AgCuHgSiSe4 in I-4 by r2SCAN with spin-orbit coupling -> band gap by r2SCAN with spin-orbit coupling 0.14 eV